compound & symmetry & system & method & remark & surface binding energy per adsorbed H atom with respect to ½ H$_2$ (negative if favourable, not ZPE-corrected) [eV] \\
\hline
TaN & P-6m2 & free-standing 0.72 nm thick (0001) film, 5 atomic layers, both faces Ta-terminated, with 6.7 H atoms/nm² adsorbed in an ordered layer on the top face & r2SCAN meta-GGA & not checked against measurements; magnetic here, unlike the bulk, perhaps spuriously; not relaxed again in its lowest spin state & -1.43 \\
Os & P63/mmc & free-standing 1.08 nm thick (0001) film, 5 atomic layers, with 7.7 H atoms/nm² adsorbed in an ordered layer on the top face & RPBE on rescaled r2SCAN geometries & not checked against measurements & -0.36 \\